Simulation summary

formula & case & theory & remark & quadrupole coupling C_Q of ¹⁷O [MHz] \\
\hline
amorphous InGaZnO4 (cooled at 3 K/ps) & O atom (bonded to 3 Ga; 3.71 Å from the defect) at an O vacancy holding one H (charge -1; as H on metal; the missing O was bonded to 1 In, 1 Ga and 2 Zn; nearest metals Ga at 1.7 Å, Zn at 1.9 Å, In at 2.4 Å, Zn at 2.5 Å and Ga at 3.5 Å) & LAK on r2SCAN geometries & such values missed their lab check; a learned potential made the glass; it may ionize in a larger cell; metals trap two of the electrons, and in HSE06 such forms are almost never as stable as charge +1 & 3.85 \\